Simulation summary

Q: What does GGA-PBEsol give for a (11-20)-oriented surface of CrMo3C2N2 (space group P-6m2) (d_slab = 4.2 Å) (remark: doubtful)?
A: The WF is 4.15 eV.

Q: What does DFT-LDA give for Nb_W in a sheet of WTe2 (tungsten telluride) (1 out of 12)?
A: The WF is 5.09 eV.

Q: What does optB88-vdW give for a (100)-oriented surface of epsilon-HfH2 (space group I4/mmm) (d_slab = 3.5 Å)?
A: The WF is 3.11 eV.

Q: What does r²SCAN give for a (110)-oriented surface of RuIrSi2 (ruthenium iridium silicide) (space group P4/mmm) (d_slab = 10.5 Å)?
A: The WF is 4.80 eV.

Q: What does WC give for the (100) surface of Ru2CuAl6 (space group C2/m) (16.7 Å film)?
A: The WF is 3.77 eV.

Task: estimate the r²SCAN result for the (111) surface of NiSi2 (space group Fm-3m) (12.4 Å film).
Answer: WF 4.61 eV
As measured, NiSi2 (Fm-3m) has a work function of 5.03 eV.

Task: estimate the r²SCAN result for a (11-20)-oriented surface of hcp Lu (d_slab = 8.6 Å).
Answer: WF 3.18 eV
Experiment gives Lu (P63/mmc) a work function of 3.14 eV (thermionic).

Task: estimate the GGA-PBE result for a (110)-oriented surface of Fe3Si (iron silicide) (space group Fm-3m) (d_slab = 5.9 Å).
Answer: WF 4.77 eV

Task: estimate the GGA-PBE result for a (110)-oriented surface of tetragonal LaC2 (space group I4/mmm) (d_slab = 14.0 Å).
Answer: WF 2.41 eV

Q: What does GGA-PBEsol give for a (001)-oriented surface of TaGe2 (tantalum germanide) (space group Fddd) (d_slab = 4.4 Å)?
A: The WF is 4.36 eV.

Q: What does r²SCAN give for a (001)-oriented surface of intermetallic Fe4Co (space group C2/m) (d_slab = 10.3 Å) (remark: doubtful)?
A: The WF is 4.69 eV.

Task: estimate the rev-vdW-DF2 result for a (111)-oriented surface of L12 LuPd3 (d_slab = 4.6 Å).
Answer: WF 4.43 eV